Calculated properties

At the r²SCAN level, Cl trapped at a vacancy of Al in TiAl3 (space group I4/mmm) (the lowest of the inequivalent Al sites, Cl next to 4 Ti and 8 Al) shows a closest Cl-Ti contact of 2.55 Å, a closest Cl-Al contact of 2.99 Å and an off-center displacement of Cl from the vacancy at the nearest ideal Al site of 0.00 Å.